Calculated properties

We ran r2SCAN on a (001)-oriented surface of scheelite-type CaMoO4 (thickness t = 11.3 Å) and found that its E_vac − E_VBM is 7.72 eV.

When the (100) surface of NaCa3Bi2H (space group Immm) (4.6 Å film) is calculated with LDA, the E_vac − E_VBM is 3.33 eV.

When the neutral V_Mg defect (next to 6 Ga and 6 Mg) in rhombohedral Mg2Ga (space group R32, #155) (cell size N_atoms = 24) is calculated with r2SCAN, the average outward displacement of the defect's nearest neighbors is -0.015 angstrom and the largest displacement of a host atom is 0.624 angstrom.

When a (0001) film of Nb4W3 (around 13 Å thick, {111} surface in the parent cubic setting) is calculated with vdW-DF-cx, the calculated energy gap is 0.00 eV.

When monoclinic Ta2NbW2Mo4 (space group C2/m, #12) is calculated with PBEsol, the ΔEf is -0.13 eV/atom.

When the As_N defect in cubic La6Sn2NO (space group Fm-3m, #225) (1 out of 4) is calculated with r2SCAN (remark: doubtful), the substitution energy E_sub is 2.31 eV.

When the (100) surface of SrAuCuGe2 (space group I-4m2) (6.5 Å film) is calculated with HSEsol (remark: doubtful: it includes the strain energy of another functional's geometry), the surface energy σ is 1.05 J/m2.

When orthorhombic Sc2Ag2Al (space group Cmmm, #65) is calculated with r2SCAN, the average volume per atom is 19.3 Å3/atom.